| compound | case | functional | shortest Sc-Cu distance from the solute [Å] | Bader charge of the Sc solute [e] | Voronoi volume of the Sc solute [Å³] |
|---|---|---|---|---|---|
| Sc at the Σ11 (113)[1-10] symmetric tilt grain boundary of fcc Cu | optimal segregation site, A = 0.85 nm² per solute atom | r2SCAN meta-GGA | 2.61 | 1.54 | 13.5 |